DFT results

Task: estimate the r²SCAN result for Heusler YAu2In.
Answer: DOS within ~0.2 eV of E_F 0.398 states/eV per atom and mean Fermi velocity ⟨v_F⟩ 8.764 10⁵ m/s

Q: What does AM05 give for hexagonal Pd-In compound Pd5In [P-62m]?
A: The DOS within ~0.2 eV of E_F is 0.782 states/eV per atom.

Q: What does HISS give for hexagonal elemental tin (Sn) [P-62m]?
A: The DOS within ~0.2 eV of E_F is 0.503 states/eV per atom.

Q: What does LDA give for tetragonal lanthanum cobalt nickel phosphide (LaCoNiP2) [I-4m2] (+2% isotropic strain within the (001) plane)?
A: The DOS within ~0.2 eV of E_F is 1.050 states/eV per atom, the near-E_F spin polarization is -17.19 % and the largest local magnetic moment (spin contribution) is 0.401 Bohr magnetons.

Q: What does PBEsol+SOC give for MnOsAl [P4/nmm] (-2% uniaxial strain along [100])?
A: The DOS within ~0.2 eV of E_F is 0.858 states/eV per atom.

Task: estimate the WC result for orthorhombic Nb-Mo-Ni compound Nb4Mo3Ni [Pmmm].
Answer: DOS within ~0.2 eV of E_F 0.945 states/eV per atom

Task: estimate the BEEF-vdW result for rhombohedral Sr-Ca-Pt-Zn compound SrCaPt3Zn [R3m] (ε_[1-100] = +1.5%, uniaxial).
Answer: DOS within ~0.2 eV of E_F 0.321 states/eV per atom, strain-induced change in total energy 1.742 meV/atom and σ_uniaxial (tensile > 0) 1.846 GPa

Task: estimate the HSE result for Hf2B3C [Imm2].
Answer: DOS within ~0.2 eV of E_F 0.243 states/eV per atom

Q: What does GGA-PBEsol give for tetragonal NbSiSb [P4/nmm]?
A: The DOS within ~0.2 eV of E_F is 0.177 states/eV per atom, the modulus of rigidity (Hill average) is 109.4 GPa, the VRH Young's modulus is 263.0 GPa, the c11 is 266.7 GPa, the c12 is 93.31 GPa and the c13 is 81.89 GPa.

Task: estimate the r2SCAN+D3(BJ)-ATM+SOC result for tetragonal W-Pt-Ag compound WPtAg [P4/nmm] ((001) plane strained biaxially by +2.4%, remaining dimensions unchanged).
Answer: DOS within ~0.2 eV of E_F 0.408 states/eV per atom, strain-induced change in total energy 27.45 meV/atom and half-trace of the in-plane stress tensor (compression negative) 10.77 GPa

Q: What does HSE give for tetragonal Fe-Pt-Cu compound FePtCu2 [P4mm] (in the FeNiCu2 lattice)?
A: The DOS within ~0.2 eV of E_F is 0.349 states/eV per atom, the near-E_F spin polarization is -32.16 % and the largest local magnetic moment (spin contribution) is 3.304 Bohr magnetons.

Q: What does HSE give for TiS [P63/mmc] (remark: doubtful: the average over energy may be far from the value at the Fermi level itself, and can even change the other way)?
A: The DOS within ~0.2 eV of E_F is 0.349 states/eV per atom.

Task: estimate the LDA result for trigonal Pb2ZnSe2Te [P-3m1] (in the Pb2CdSe2Te lattice).
Answer: DOS within ~0.2 eV of E_F 0.031 states/eV per atom

Task: estimate the TM result for monoclinic In4NSb3 [Cm].
Answer: DOS within ~0.2 eV of E_F 0.183 states/eV per atom

Q: What does HSE12s give for tetragonal niobium gallium carbide (Nb6Ga2C) [P4/mmm]?
A: The DOS within ~0.2 eV of E_F is 0.451 states/eV per atom.

Q: What does HISS give for rhombohedral In4NPAs2 [R3m]?
A: The DOS within ~0.2 eV of E_F is 0.039 states/eV per atom.